Calculated properties

An In atom (with a share of the trapped electrons; neighbours O at 2.10, 2.17, 2.24 and 2.35 Å; nearest metal In at 2.91 Å; 3.29 Å from the defect) at interstitial H (charge -1; as a hydroxyl; nearest metals Zn at 2.4 Å, Ga at 2.9 Å, In at 2.9 Å, In at 2.9 Å and In at 3.0 Å) in amorphous oxide with a metal composition of In:Ga:Zn = 2:1:1 was studied in DFT-r2SCAN (remark: such values missed their lab check, which had only other elements; a learned potential made the glass; it may ionize in a larger cell; metals trap two of the electrons, and in HSE06 such forms are almost never as stable as charge +1), where its ¹¹⁵In quadrupole coupling C_Q (eQV_zz/h) equals -114 MHz and its EFG asymmetry parameter η equals 0.64.